We ran r2SCAN on HSE06 geometries on a Zn–Hf defect pair (ZnAl–HfAl) in wurtzite aluminum nitride (charge +1, spin 1/2, about Cs symmetry, nucleus: N with 3 Al at 1.90 Å and 1 Zn at 2.19 Å, with the most spin) and found that its ¹⁴N quadrupole coupling constant e²qQ/h is 4.76 MHz and its Voronoi spin population of the atom is 0.523 electrons.